- gas-phase ligand-exchange TS for Ti(CH$_{3}$)$_{2}$I$_{2}$ + Al(CH$_{3}$)$_{3}$ → Ti(CH$_{3}$)$_{3}$I + Al(CH$_{3}$)$_{2}$I, singlet path: ωB97X-D3(BJ) r_Ti–I (breaking bond) 2.95 Å, MBO of the breaking Ti–I bond 0.54, r_Al–C (breaking bond) 2.16 Å, MBO of the breaking Al–C bond 0.60, Ti-C distance (forming bond) 2.24 Å, Mayer bond order between the bond-forming Ti and C atoms 0.73
- post-reaction complex of the ligand exchange TiI4 + In(CH3)3 → Ti(CH3)I3 + In(CH3)2I in the gas phase, calculated as a singlet: ωB97X-D3(BJ) distance between the Ti and I atoms whose bond is broken in the reaction 2.77 Å, bond order (Mayer) of the Ti–I bond broken on going from reactants to products 0.71, distance between the In and C atoms whose bond is broken in the reaction 4.31 Å, bond order (Mayer) of the In–C bond broken on going from reactants to products 0.00, r(Ti–C) for the bond made in the reaction 2.01 Å, Ti-C Mayer bond order (bond formed by the reaction) 1.26
- gas-phase conversion of TiBr$_{2}$I$_{2}$ to TiBrI$_{3}$ via protonolysis by HI with release of HBr: ωB97X-D3(BJ) r_Ti–I (new bond in product 1) 2.49 Å, Mayer bond order of the first product's new titanium–iodine bond 1.33, net atomic charge of Ti in the first product by Hirshfeld partitioning 0.20 e, newly formed H–Br bond distance in product 2 1.42 Å, second-product Mayer bond order for the newly created H–Br bond 0.99